Simulation summary

PBE+D3(BJ) run on CdHg4ZnSe6 (Cm), (010) surface, 19.2 Å film finished: electron affinity = 4.92 eV
SCAN run on Al2GaAs3(11-20) slab (P3m1), 6.0 Å thick film finished: electron affinity = 5.03 eV